DFT results

When Na2SiTe4Zn (space group P4/nbm) is calculated with HSEsol, the cell volume per atom is 27.4 Å³ per atom. We ran r2SCAN meta-GGA on Ba3FeNbO7 (space group I4mm) and found that its calculated density is 6.17 g cm⁻³, its energy relative to competing phases is 0 meV per atom and its cohesive energy of the solid is 5.94 eV per atom.